DFT results

Task: estimate the transition-state theory on HSE06-D3(BJ)//r2SCAN+rVV10 result for dichlorobis(cyclopentadienyl)hafnium adsorbed on a full inhibitor layer of bis(dimethylamino)dimethylsilane (bound by SiMe2(NMe2)2 + H* → SiC4H12N* + C2H7N; 2.1 per nm²), less one molecule per cell, on amorphous SiO2 with 4.1 OH per nm² (1.45 nm² cell) (remark: not checked against measurements; one patch of a glass that a learned potential made; the reference layer relaxed to a lower form; the slab has a lower form; with estimated vibrations).
Answer: Arrhenius activation energy of molecular desorption at 250 °C 0.87 eV, log10 of the rate constant for non-dissociative desorption in s⁻¹ at 150 °C 7.2, log10 of the rate constant for non-dissociative desorption in s⁻¹ at 250 °C 9.2 and log10 of the rate constant for non-dissociative desorption in s⁻¹ at 350 °C 10.6